Simulation summary

compound	case	theory	remark	result
α-cristobalite SiO2(101) with 4.9 single silanols per nm²	reaction O-H* + Al(NMe2)3 → O-Al(NMe2)2* + HNMe2 (first ligand exchange), 1.63 nm² cell	HSE06-D3(BJ)//r2SCAN+rVV10 with a ωB97M-V cluster correction	not checked against measurements	adsorption energy before reaction (negative if bound) -1.63 eV; reaction energy (from the separated reactants to the separated products) -1.43 eV; reaction energy (from the separated reactants to the adsorbed products, before desorption) -3.25 eV; desorption energy of the gaseous product 1.81 eV
amorphous HfOF2	ligand transfer F* + HCl → Cl* + HF, which hands Cl to a top Hf atom (originally bonded to 6 F), 1.39 nm² cell	rev-vdW-DF2//r2SCAN+rVV10	not checked against measurements; one site of one small amorphous model	adsorption energy before reaction (negative if bound) -0.48 eV; reaction energy (from the separated reactants to the separated products) 0.27 eV; reaction energy (from the separated reactants to the adsorbed products, before desorption) 0.04 eV; desorption energy of the gaseous product 0.22 eV
amorphous Si₂N₂O with NH₂, OH and NH surface densities of 1.7, 3.4 and 3.4 nm⁻², respectively	etch step (*O)SiF3 + HCl(g) → *OH + SiClF3(g) (HCl breaking the last Si-O back bond; once the site has reacted with 2 HF; the site also has a dative bond to *NH2), at the Si that loses its 1.77 Å bond, starting from F at 1.64, 1.64, 1.67 Å, N at 1.75 Å and O at 1.77 Å, 1.18 nm² surface cell	r2SCAN+rVV10	not checked against measurements; a proton is already shared or passed in the adsorbed state; one patch of a glass that a learned potential made; one site of one small amorphous model; other bonds change too; the reference surface relaxed to a lower form; the surface is metastable, as it has a lower form	adsorption energy before reaction (negative if bound) -0.69 eV
β-Si₃N₄(0001) surface terminated with 6.0 F and 6.0 NH per nm²	ligand transfer F* + AlCl(CH3)2 → Cl* + AlF(CH3)2, which hands Cl to a top Si atom (originally bonded to 3 N and 1 F), in-plane supercell area: 1.50 nm2	ωB97M-V//r2SCAN+rVV10 with a CCSD(T) cluster correction	not checked against measurements	adsorption energy before reaction (negative if bound) -0.91 eV; reaction energy (from the separated reactants to the separated products) 0.40 eV
adsorbate-free Ge(001)-(2×1) strained biaxially by −3.0% in the surface plane	reaction Si2H6(g) → SiH3* + SiH3* (dissociative adsorption; the two halves go to the two atoms of one dimer) at whichever two nearby dimer atoms give the lowest path (bare Ge and bare Ge), 2.41 nm² simulation cell	RPBE//r2SCAN+rVV10	not checked against measurements	adsorption energy before reaction (negative if bound) 0.23 eV; reaction energy (from the separated reactants to the product) -0.97 eV
hydroxylated α-Al₂O₃(0001) (15.3 bridging OH nm⁻²)	reaction O-H* + B(NMe2)3 → O-B(NMe2)2* + HNMe2 (first ligand exchange), computational cell spanning 1.37 nm^2	r2SCAN+rVV10	not checked against measurements	adsorption energy before reaction (negative if bound) -0.82 eV; reaction energy (from the separated reactants to the separated products) 0.31 eV; reaction energy (from the separated reactants to the separated products, at the best site found) 0.13 eV; reaction energy (from the separated reactants to the adsorbed products, before desorption) -0.22 eV; desorption energy of the gaseous product 0.53 eV
otherwise adsorbate-free GaSb(110) surface	reaction PH3(g) + CH3* → PH2* + CH4(g) (exchange with a surface group; the molecule's H atom bonds to the surface group's C atom, and the rest of the molecule stays on the surface) at a surface Ga atom, H on an adjacent Sb, 1.58 nm² surface cell	HSE06-D3(BJ)//r2SCAN+rVV10	not checked against measurements	adsorption energy before reaction (negative if bound) -1.03 eV; reaction energy (from the separated reactants to the separated products) -0.84 eV; reaction energy (from the separated reactants to the adsorbed products, before desorption) -1.10 eV; desorption energy of the gaseous product 0.26 eV
α-AlF₃(011̄2) carrying one AlF₃ adspecies	ligand transfer F* + Si(CH3)3(NMe2) → NMe2* + SiF(CH3)3, which hands NMe2 to the added Al atom (originally bonded to 5 F), in-plane supercell area: 1.92 nm2	rev-vdW-DF2//r2SCAN+rVV10	not checked against measurements	adsorption energy before reaction (negative if bound) -1.40 eV; reaction energy (from the separated reactants to the adsorbed products, before desorption) -0.69 eV; reaction energy (from the separated reactants to the separated products, in the surface's lowest form found) -0.70 eV
hydrogen-covered InN(0001̄)	reaction SiH4(g) + H* → SiH3* + H2(g) (exchange with a surface group; the molecule's H atom bonds to the surface group's H atom, and the rest of the molecule stays on the surface) at a surface N atom, 0.75 ML H coverage, 1.30 nm² surface cell	rev-vdW-DF2//r2SCAN+rVV10	not checked against measurements	adsorption energy before reaction (negative if bound) -0.41 eV; reaction energy (from the separated reactants to the separated products) -0.35 eV; reaction energy (from the separated reactants to the adsorbed products, before desorption) -0.44 eV; desorption energy of the gaseous product 0.09 eV
bare Cu(111) surface	reaction AlCl3 → AlCl2* + Cl* (dissociative adsorption), 0.88 nm² simulation cell	r2SCAN+rVV10	not checked against measurements	adsorption energy before reaction (negative if bound) -1.62 eV; reaction energy (from the separated reactants to the product) -1.55 eV
clean (112̄0) surface of AlN	reaction GaCl3(g) → GaCl2* + Cl* (dissociative adsorption; GaCl2 goes to the Al atom and Cl to the N atom) at two bonded surface atoms (bare Al and bare N), computational cell spanning 1.07 nm^2	r2SCAN+rVV10	not checked against measurements	adsorption energy before reaction (negative if bound) -3.59 eV
clean (1̄11) face of m-HfO₂	reaction N2H4 → NHNH2* + H* (dissociative adsorption), computational cell spanning 1.31 nm^2	HSE06-D3(BJ)//r2SCAN+rVV10	not checked against measurements	adsorption energy before reaction (negative if bound) -1.98 eV; reaction energy (from the separated reactants to the product) -1.22 eV; reaction energy (from the separated reactants to the product, at the best site found) -1.81 eV
OH/H-terminated Si(100)-(2×1) (one of each per dimer, all OH on the same side of the dimer row)	reaction O-H* + Zr(NMe2)4 → O-Zr(NMe2)3* + HNMe2 (first ligand exchange), computational cell spanning 1.18 nm^2	r2SCAN+rVV10	not checked against measurements	adsorption energy before reaction (negative if bound) -1.36 eV
clean β-Ga₂O₃(010)	ligand transfer O* + COF2 → O-COF* + F*, which hands F to a top Ga atom (originally bonded to 3 O), in-plane supercell area: 1.37 nm2	r2SCAN+rVV10	not checked against measurements; the surface is metastable, as it has a lower form	adsorption energy before reaction (negative if bound) -0.90 eV; reaction energy (from the separated reactants to the product) -3.65 eV
hydroxylated wurtzite ZnO(0001), with 5.6 bridging OH per nm²	reaction OH* + H2S → SH* + H2O (surface group's replacement), 1.08 nm² cell	r2SCAN+rVV10	not checked against measurements; the polar slab has an unscreened field	adsorption energy before reaction (negative if bound) -0.45 eV; reaction energy (from the separated reactants to the separated products, at the best site found) -0.61 eV
LiF surface with (100) orientation	ligand transfer F* + BBr3 → Br* + BFBr2, which hands Br to a top Li atom (originally bonded to 5 F), in-plane supercell area: 1.18 nm2	ωB97M-V//r2SCAN+rVV10	not checked against measurements	adsorption energy before reaction (negative if bound) -0.89 eV; reaction energy (from the separated reactants to the separated products) -0.43 eV; reaction energy (from the separated reactants to the adsorbed products, before desorption) -0.83 eV; desorption energy of the gaseous product 0.39 eV